DFT results

compound; space group; system; theory; remark; effective mass of electrons [m₀]
Ba2ZrTiO6; P4/mmm; uniaxial [001] strain of +3%; DFT-PBEsol; doubtful; 0.66
Ca2WTeO8; I-4; -; DFT-PBEsol; -; 1.13